Calculated properties

1. CH₃CO* → CH₂CO* + H* on Ir(111) already carrying 15.5 × 10¹⁴ Zn adatoms/cm², slab cell with a surface area of 1.03 nm²: rev-vdW-DF2 r(C···H) of the scissile bond in the transition structure 1.80 Å, abs(ν_imag) at the TS, rigid slab 688 1/cm, transition-state net Bader charge of the adsorbate -0.89 e, ZPE difference between transition state and initial state -0.20 eV
2. isolated neutral Ga–Os diatomic system, energetically most favorable electronic state identified: scalar-relativistic r²SCAN energy gap between the two lowest electronic configurations found at 1.6 Å 0.42 eV, energy gap between the two lowest electronic configurations found at 1.8 Å 0.07 eV, energy gap between the two lowest electronic configurations found at 2 Å 0.18 eV, energy gap between the two lowest electronic configurations found at 2.2 Å 0.57 eV
3. the 180° domain wall on (11-20) in wurtzite SiC, the armchair inversion boundary, at +2% biaxial strain across the polar axis: r²SCAN+rVV10 (remark: this method missed its lab check) wall-normal expansion 4 pm
4. beta-Ga2O3 in C2/m, K on Ga's site, in its lowest form at each charge: DD-r²SCAN (remark: not checked against measurements) relaxation volume for q = -2, EF at the VBM 17.6 Å^3, Ω_rel for q = -2 with EF at the conduction-band minimum 3.3 Å^3, dΔE_f/dε for (001) in-plane biaxial strain (positive in tension), q = -2, εF = 0 at the VBM -359 meV/%, strain sensitivity of the charged-state formation energy at the VBM, q = -2, uniaxial tensile stress along [100], signed per unit tensile strain -64 meV/%
5. clean TiN(100) surface with an adsorbed Au_2 cluster, lowest-energy structure found, unreacted with the surface: r²SCAN+rVV10 (remark: this method missed its lab check; the program warned about an electronic state) average adatom–adatom binding energy per atom of the cluster, isolated-adatom reference (positive = attractive) 0.03 eV, detachment energy of one atom to an isolated adatom 0.07 eV, ΔE per atom relative to bulk metal 0.95 eV, Eb/n relative to isolated gas-phase atoms (positive = bound) 2.87 eV
6. ClF₃ adsorption on Si(100)-2×1 with a single H on each atom of every dimer, non-dissociative adsorption, θ = 0.85 nm⁻²: r²SCAN+rVV10 (remark: at best metastable, as a reacted form is lower in r2SCAN+rVV10) shortest Cl_ads–H_surf bond distance 1.94 Å, largest Cl-F bond length change upon adsorption 0.091 Å
7. HI adsorbed on bare CoSi2(111), ending in a Si-Co-Si trilayer, coverage 0.91 per nm², intact: rev-vdW-DF2 (remark: not checked against measurements; at best metastable, as a reacted form is lower in r2SCAN+rVV10) ΔE_ads (negative means binding) -0.32 eV
8. reaction Ru(CH3NC(CH3)NCH2)* → Ru* + CH3NC(CH3)NCH2* on Ru/Si-terminated CsCl-type RuSi(110): harmonic transition-state theory on r²SCAN+rVV10//rev-vdW-DF2 (remark: the same calculation in rev-vdW-DF2 missed its lab check on barriers; the saddle is mainly another motion than the bond's breaking) log10 k_fwd (s⁻¹) at 200 °C -1.2, log10 k_fwd (s⁻¹) at 300 °C 1.5, log10 k_fwd (s⁻¹) at 400 °C 3.4, log10 of the backward rate constant in site⁻¹ s⁻¹ at 300 °C and unit coverages 6.7
9. reaction ReOCl(g) + e⁻ → ReCl⁻(g) + O(g): PBE0-D3(BJ)//ωB97X-D3(BJ) (remark: not checked against measurements; includes a large, rough spin-orbit shift) thermochemical threshold Eth(0 K) 5.02 eV
10. clean (0001) surface of ruthenium, surface Ru atom (bonded to 9 Ru, and to N of the adsorbate; 0.1 Å above the adsorbate-free surface's top heavy atom; one of 2 alike) beside intact adsorbed Ta(NMe2)5, adsorbed at a surface density of 0.99 × 10¹⁴ per cm²: r²SCAN on r²SCAN+rVV10 geometries (remark: at best metastable, as a reacted form is lower) atoms-in-molecules (AIM) charge on Ru in the ground state 0.11 e, Bader charge on core-ionised Ru, counting the hole's positive charge -0.17 e, spread of the Ru 3d5/2 initial-state shifts across like atoms (highest minus lowest) 0.08 eV
11. pseudomorphic Pd on Cu(100), 2 monolayers: r²SCAN+rVV10 work function, φ 5.32 eV, min. distance, first deposited layer to substrate copper atoms 2.63 Å, net atomic charge from Bader analysis, per first-layer atom -0.10 e, layer-resolved Hirshfeld spin moment per atom of the top layer, absolute value 0.00 μ_B, d-band center (εd) of the topmost layer relative to EF -2.06 eV
12. monoclinic (P21/c) Hf0.5Zr0.5O2 with V on 6.25% of the cation sites and N on 3.12% of the anion sites, stress-free, one quasi-random Hf15Zr15V2O62N2 cell: HSE06 on r²SCAN+rVV10 geometries (remark: not checked against measurements) energy above the polar orthorhombic phase (Pca2_1) -68.0 meV per formula unit